Simulation summary

LDA predicts that Sr-substituted Pbca Hf0.5Zr0.5O2 (antipolar orthorhombic), Sr/(all cations) = 6.25%, compensating O vacancy site fraction = 3.12% (epitaxially strained to the (001) plane of the polar phase at 0% biaxial strain, in its own lowest-energy orientation, single Hf15Zr15Sr2O62 SQS) (remark: not checked against measurements) has a min(apc, bpc, cpc) of 5.002 Å, an intermediate-length cell edge in the pseudocubic setting of 5.052 Å and a maximum pseudocubic lattice parameter of 5.219 Å. r2SCAN+rVV10 predicts that antipolar orthorhombic (Pbca) Hf0.5Zr0.5O2 co-doped with 6.25 cat.% Sc and 3.12 cat.% W (fully relaxed, single Zr15Hf14Sc2WO64 SQS) (remark: not checked against measurements) has a min(apc, bpc, cpc) of 5.002 Å, an intermediate-length cell edge in the pseudocubic setting of 5.060 Å and a maximum pseudocubic lattice parameter of 5.230 Å.